First-principles data

Within r2SCAN+rVV10, Ba2PtBi5 (I4mm) is found to have a mean Bader charge on barium atoms of 1.25 e, a mean Bader charge on platinum atoms of -0.96 e and a mean Bader charge on bismuth atoms of -0.31 e.

CoPdGa2 (P4/mmm) was studied in DFT-r2SCAN, where its mean Bader charge on cobalt atoms equals -0.29 e, its mean Bader charge on palladium atoms equals -0.56 e and its mean Bader charge on gallium atoms equals 0.42 e.

VMnRu2 (P4/mmm) was studied in DFT-r2SCAN, where its mean Bader charge on vanadium atoms equals 1.18 e, its mean Bader charge on manganese atoms equals 0.67 e and its mean Bader charge on ruthenium atoms equals -0.93 e.

Within DFT-r2SCAN, LaMg2In2 (P4/nmm) is found to have a mean Bader charge on lanthanum atoms of 1.36 e, a mean Bader charge on magnesium atoms of 1.36 e and a mean Bader charge on indium atoms of -2.04 e.

Within r2SCAN+rVV10, AuGaSe2 (Cc) is found to have a mean Bader charge on gold atoms of 0.01 e, a mean Bader charge on gallium atoms of 1.06 e and a mean Bader charge on selenium atoms of -0.53 e.

CaRhF6 (P312) was studied in DFT-r2SCAN, where its mean Bader charge on calcium atoms equals 1.72 e, its mean Bader charge on rhodium atoms equals 2.06 e and its mean Bader charge on fluorine atoms equals -0.63 e.

Eu2NiRhIn4 (Amm2) was studied in DFT-r2SCAN, where its mean Bader charge on europium atoms equals 1.25 e, its mean Bader charge on nickel atoms equals -0.77 e, its mean Bader charge on rhodium atoms equals -1.16 e and its mean Bader charge on indium atoms equals -0.14 e.

Within DFT-r2SCAN, La3Ni3Al (Cmcm) is found to have a mean Bader charge on lanthanum atoms of 1.11 e, a mean Bader charge on nickel atoms of -1.32 e and a mean Bader charge on aluminum atoms of 0.63 e.

Ti2RuZn (P4/mmm) was studied in DFT-r2SCAN, where its mean Bader charge on titanium atoms equals 1.32 e, its mean Bader charge on ruthenium atoms equals -1.64 e and its mean Bader charge on zinc atoms equals -1.00 e.

Within r2SCAN+rVV10, C12H6O2Br4 (C2) is found to have a mean Bader charge on carbon atoms of 0.09 e, a mean Bader charge on hydrogen atoms of 0.26 e, a mean Bader charge on oxygen atoms of -1.19 e and a mean Bader charge on bromine atoms of -0.06 e.

Co2Pt2O7 (Fd-3m) was studied in r2SCAN+U, where its mean Bader charge on cobalt atoms equals 1.50 e, its mean Bader charge on platinum atoms equals 1.75 e and its mean Bader charge on oxygen atoms equals -0.93 e.

Within DFT-r2SCAN, Y4AsS3 (Pm-3m) is found to have a mean Bader charge on yttrium atoms of 1.76 e, a mean Bader charge on arsenic atoms of -2.00 e and a mean Bader charge on sulfur atoms of -1.68 e.

C16H12Br2N4Zn (P-1) was studied in r2SCAN+rVV10, where its mean Bader charge on zinc atoms equals 1.11 e, its mean Bader charge on carbon atoms equals 0.26 e, its mean Bader charge on nitrogen atoms equals -1.30 e, its mean Bader charge on hydrogen atoms equals 0.10 e and its mean Bader charge on bromine atoms equals -0.63 e.

Within r2SCAN+rVV10, KSbBr6 (P42/m) is found to have a mean Bader charge on potassium atoms of 0.85 e, a mean Bader charge on antimony atoms of 1.83 e and a mean Bader charge on bromine atoms of -0.45 e.

Within DFT-r2SCAN, TaW4Cr (P4/mmm) is found to have a mean Bader charge on tantalum atoms of 0.74 e, a mean Bader charge on tungsten atoms of -0.26 e and a mean Bader charge on chromium atoms of 0.29 e.

Mg14ZnCoO16 (P4/mmm) was studied in r2SCAN+U, where its mean Bader charge on magnesium atoms equals 1.74 e, its mean Bader charge on zinc atoms equals 1.30 e, its mean Bader charge on cobalt atoms equals 1.32 e and its mean Bader charge on oxygen atoms equals -1.69 e.

Within DFT-r2SCAN, K2OsNCl5 (Pnma) is found to have a mean Bader charge on potassium atoms of 0.88 e, a mean Bader charge on osmium atoms of 1.71 e, a mean Bader charge on nitrogen atoms of -0.50 e and a mean Bader charge on chlorine atoms of -0.60 e.

Zr7Rh2Pt2 (Imm2) was studied in DFT-r2SCAN, where its mean Bader charge on zirconium atoms equals 1.30 e, its mean Bader charge on rhodium atoms equals -2.33 e and its mean Bader charge on platinum atoms equals -2.23 e.

Within DFT-r2SCAN, Cu5Ga4 (P-1) is found to have a mean Bader charge on copper atoms of -0.10 e and a mean Bader charge on gallium atoms of 0.12 e.

Within DFT-r2SCAN, Y3RhPd2In3 (P-62m) is found to have a mean Bader charge on yttrium atoms of 1.68 e, a mean Bader charge on rhodium atoms of -1.32 e, a mean Bader charge on palladium atoms of -1.57 e and a mean Bader charge on indium atoms of -0.19 e.

Hf2Ir3Al9 (Cmcm) was studied in DFT-r2SCAN, where its mean Bader charge on hafnium atoms equals 1.39 e, its mean Bader charge on iridium atoms equals -5.39 e and its mean Bader charge on aluminum atoms equals 1.49 e.

KScGeTe3 (P21/m) was studied in r2SCAN+rVV10, where its mean Bader charge on potassium atoms equals 0.80 e, its mean Bader charge on scandium atoms equals 1.70 e, its mean Bader charge on germanium atoms equals 0.30 e and its mean Bader charge on tellurium atoms equals -0.94 e.

Sc4GaS2 (Cmcm) was studied in DFT-r2SCAN, where its mean Bader charge on scandium atoms equals 1.39 e, its mean Bader charge on gallium atoms equals -2.10 e and its mean Bader charge on sulfur atoms equals -1.73 e.

ScMgZr6 (Amm2) was studied in DFT-r2SCAN, where its mean Bader charge on scandium atoms equals 1.12 e, its mean Bader charge on magnesium atoms equals 1.35 e and its mean Bader charge on zirconium atoms equals -0.41 e.